Calculated properties

crystal	space group	system	functional	ΔEf [eV]
Ge2STe	Cm, #8	Te_S^0 center (site 1 of 2), 32-atom host supercell, chemical potentials taken from the elemental phases	DFT (PBEsol)	0.56
Nb6BC3	C2	neutral B-on-C antisite (next to 1 C and 8 Nb), 30-atom cell, from the pure elements	r2SCAN meta-GGA	-1.12